rev-vdW-DF2 gives the band of the bend of SiH bonded to three Si (4 modes per cell) at the reacting site after the step Cl* + H* → HCl(g) (with one atom from each of two neighbouring top atoms that aren't dimerised (SiH-Cl and SiH-H); each site atom also has an outer H) on otherwise H-covered Si(001)-2×1 (2.4 nm² cell) (remark: not checked against measurements; the product may have lower forms) an infrared intensity per cell for polarization perpendicular to the surface of 0.4 km/mol.